First-principles data

## Ga3AsS3 (Cm), (20-1) surface
r2SCAN+rVV10 results
remark: may be polar
surface energy: 0.8 J/m2

## SiC (P63/mmc), (20-23) surface
DFT-r2SCAN results
surface energy: 2.4 J/m2
lab value: SiC (phase not stated): mean surface energy 2.8 J/m² (ceramic)

## Sc3Se4 (Cmmm), (111)-oriented surface
DFT-r2SCAN results
surface energy: 0.6 J/m2

## Ta3B2 (P4/mbm), (211) surface
DFT-r2SCAN results
surface energy: 3.4 J/m2

## Mg2ZnSe6 (P2_1/c), (100)-oriented surface, different surface termination
r2SCAN+rVV10 results
surface energy: 0.5 J/m2

## Rh3In3Ge4 (Im-3m), (100)-oriented surface
DFT-r2SCAN results
surface energy: 1.1 J/m2

## RbCu3Se2 (R-3m), (01-15)-oriented surface
r2SCAN+rVV10 results
remark: perhaps lowered by a distortion
surface energy: 0.2 J/m2

## ZnMoN2 (P6_3mc), (10-10)-oriented surface
r2SCAN+rVV10 results
surface energy: 2.9 J/m2

## NaVCl6 (C2/c), (11-1)-oriented surface
r2SCAN+rVV10 results
surface energy: 0.1 J/m2

## Sr3Al2O6 (tristrontium aluminate) (P2_12_12), (100)-oriented surface
DFT-r2SCAN results
surface energy: 1.0 J/m2

## ordered CdSb0.25P0.75 (Pc), (102)-oriented surface
r2SCAN+rVV10 results
remark: may be polar
surface energy: 0.7 J/m2

## V3B8 (C2/m), (11-2) surface
DFT-PBEsol results
surface energy: 2.6 J/m2

## Ta3Si2N6 (R-3m), (0001)-oriented surface
r2SCAN+D4 results
surface energy: 0.2 J/m2

## LiBe2BO4 (I-4), (102)-oriented surface
DFT-r2SCAN results
surface energy: 1.1 J/m2

## BiCuOSe (bismuth copper selenium oxide) (P4/nmm), (201)-oriented surface
DFT-r2SCAN results
surface energy: 0.5 J/m2

## ordered Mg0.5Zn0.5O (Pna2_1), (110)-oriented surface
DFT-r2SCAN results
surface energy: 1.3 J/m2

## Er2HfS5 (C2/m), (100)-oriented surface
DFT-r2SCAN results
surface energy: 0.3 J/m2

## body-centered cubic trisilver phosphate, (100)-oriented surface
DFT-r2SCAN results
surface energy: 0.5 J/m2

## CoTe3 (Pnnm), (001)-oriented surface, spin-restricted
r2SCAN+rVV10 results
surface energy: 0.5 J/m2

## CdBe5Se6 (P31m), (11-20) surface
DFT-r2SCAN results
surface energy: 0.4 J/m2

## ordered Sn0.8Si0.2Te (P1), (111)-oriented surface
r2SCAN+rVV10 results
surface energy: 0.4 J/m2

## Si6O9N2 (R-3c), (10-14)-oriented surface
r2SCAN+rVV10 results
remark: may be polar
surface energy: 2.2 J/m2

## SrSmNiO4 (I4mm), (101)-oriented surface
DFT-r2SCAN results
surface energy: 1.3 J/m2

## Ga2Te5 (digallium pentatelluride) (Pnnm), (110)-oriented surface
r2SCAN+rVV10 results
surface energy: 0.4 J/m2